Simulation summary

gas-phase dissociative ionization e⁻ + In(allyl)Me → In(allyl) + CH3⁺ + 2 e⁻ | B2GP-PLYP-D3(BJ)//ωB97X-D3(BJ) (remark: not checked against measurements; a structure keeps a stray imaginary mode) | thermochemical threshold at 0 K: 10.48 eV
SiH₃(NiPr₂) on clean Ta(110), not dissociated, surface concentration 0.81E14 cm-2 | r2SCAN+rVV10 (remark: at best metastable, as a reacted form is lower in r2SCAN+rVV10) | net Bader charge of the adsorbate: -1.06 e | adsorption-induced work function change: -1.22 eV
amorphous In-Ga-Zn-O (In:Ga:Zn = 3:1:1), O atom (bonded to 2 In and 2 Zn at 1.96 to 2.23 Å), defect-free quenched configuration #2 | HSE06 on r2SCAN geometries (remark: such values missed their lab check; a learned potential made the glass) | ¹⁷O quadrupole coupling C_Q (eQV_zz/h): 3.18 MHz
gaseous RuOBr2⁻, anion of: dibromooxoruthenium | ωB97M-V//ωB97X-D3(BJ) | spin multiplicity of the ground state: 2
a-InZnO (In:Zn = 1:1), In atom (bonded to 6 O; 3.49 Å from the defect) at interstitial H (charge -1; as a hydroxyl; nearest metals In at 2.6 Å, Zn at 2.6 Å, In at 2.6 Å, Zn at 2.7 Å and In at 2.9 Å) | HSE06 on r2SCAN geometries (remark: such values missed their lab check, which had only other elements; a learned potential made the glass; it may ionize in a larger cell; metals trap two of the electrons, and in HSE06 such forms are almost never as stable as charge +1) | QCC C_Q for In-115: 213 MHz
a-InGaZnO₄ at a low density of 5.24 g/cm³, O atom (bonded to 3 In and 1 Zn; 2.65 Å from the defect) at interstitial H (charge -1; as H on metal; nearest metals Zn at 1.7 Å, Zn at 1.8 Å, In at 3.1 Å, In at 3.4 Å and Zn at 3.7 Å) | r2SCAN meta-GGA (remark: such values missed their lab check; a learned potential made the glass; the structure isn't a minimum in HSE06; usually not the lowest form at this charge; includes a lasting rearrangement of the glass) | ¹⁷O quadrupole coupling C_Q (eQV_zz/h): -2.31 MHz | quadrupolar asymmetry: 0.66
α-cristobalite SiO₂(101) slab bearing 4.9 single silanols (≡Si-OH) per square nanometer of surface, band of the bend of OH bonded to Hf (2 modes per cell) at the reacting site after the step Hf-O-H* + SiH3(NiPr2) → Hf-O-SiH3* + HNiPr2 (earlier: HfCl4 binds at O-H and loses Cl as HCl, then H2O replaces the grafted group's Cl with OH, releasing HCl (three times)), computational cell 1.6 nm² in area | r2SCAN+rVV10 (remark: such values missed their lab check in r2SCAN+rVV10; the product may have lower forms; less sure, as it couples to atoms that were held) | minimum harmonic wavenumber among the band's modes: 626 1/cm | highest harmonic frequency in the band: 642 1/cm
gaseous Fe(OH), name: hydroxoiron | ωB97X-D3(BJ) (remark: a ground state's spin is unsure) | interatomic distance d(Fe-O): 1.799 Å
t-phase Hf₀.₅Zr₀.₅O₂ (P42/nmc) with 6.25% La (cation-site basis) and 1.56% compensating O vacancies (O-site basis), coherent with the (111) plane of the polar phase at +1% biaxial strain, in its own most stable orientation, one SQS supercell (Hf₁₅Zr₁₅La₂O₆₃) | HSE06 on r2SCAN+rVV10 geometries (remark: not checked against measurements; the tetragonal cell is distorted, and is tetragonal only on average) | theoretical band gap E_g (counting any defect levels): 5.6 eV
isolated neutral Sb–Cs atom pair, most stable electronic state found within the spin-unrestricted approach | scalar-relativistic ωB97M-V (remark: unlike r2SCAN's) | net number of unpaired electrons at 0.6 Å: 2 | net number of unpaired electrons at 0.9 Å: 2 | net number of unpaired electrons at 2.6 Å: 0.00
gas-phase abstraction from ZnCl₂ by atomic hydrogen to form ZnCl and HCl | r2SCAN-D4//ωB97X-D3(BJ) (remark: the same calculation in ωB97M-V missed its lab check on activation energies) | enthalpy of the doublet transition state relative to the separated reactants at 298 K: 5.2 kJ mol⁻¹
amorphous In-Ga-Zn-O (In:Ga:Zn = 4:1:1), In atom (bonded to 6 O; 3.20 Å from the defect) at interstitial H (charge -1; as a hydroxyl; nearest metals In at 2.5 Å, Zn at 2.6 Å, In at 2.7 Å, In at 2.7 Å and In at 3.0 Å) | r2SCAN meta-GGA (remark: such values missed their lab check, which had only other elements; a learned potential made the glass; it may ionize in a larger cell; metals trap two of the electrons, and in HSE06 such forms are almost never as stable as charge +1) | QCC C_Q for In-115: 194 MHz | quadrupolar asymmetry: 0.81
Ti substituting for Si at the (101) twin boundary in C54 TiSi₂, coverage of 2.49 solute atoms per nm², with c the longest axis and a the shortest | PBEsol + Landauer transport (remark: the same calculation in r2SCAN missed its lab check on pure metals' clean boundaries; may not be converged) | added area-specific resistance vs. the undoped boundary: 1.33 fΩ m² | area-normalized resistance: 2.30 fΩ m² | average reflection probability R: 59.7 % | Landauer–Büttiker conductance per unit area: 0.2590 ×10¹⁵ S/m²
HgTl [Pm-3m], r2SCAN structure | r2SCAN with spin–orbit coupling + Boltzmann transport with a constant mean free path (remark: not checked against measurements) | Δρ_⊥/ρ_0 (orbital, averaged over three axes, Bλ = 100 T·nm): 0.45 % | Δρ_⊥/ρ_0 (orbital, averaged over three axes, Bλ = 1000 T·nm): 15 % | orbital Δρ/ρ (B ∥ I, three-axis average, Bℓ = 100 T nm): 0.20 % | orbital Δρ/ρ (B ∥ I, three-axis average, Bℓ = 1000 T nm): 5.4 %
Ti-substituted HfO₂ with the tetragonal P42/nmc structure and an Ti cation fraction of 6.25%, coherent with the (001) plane of the polar phase at 0% biaxial strain, in its own most stable orientation, one SQS supercell (Hf₃₀Ti₂O₆₄) | DFT (PBEsol) (remark: not checked against measurements; the tetragonal cell is distorted, and is tetragonal only on average) | theoretical band gap E_g (counting any defect levels): 3.3 eV
ionizing collision of an electron with a free BF₂(NH₃) molecule producing BF(NH₃) + F⁺ + 2e | CCSD(T)//ωB97X-D3(BJ) (remark: not checked against measurements; a ligand is only loosely held, with no true bond) | thermochemical threshold at 0 K: 22.75 eV